DFT results

According to r2SCAN, gallium(II) oxide (No. 44) has a total magnetic moment per atom of 0.00 μB per atom.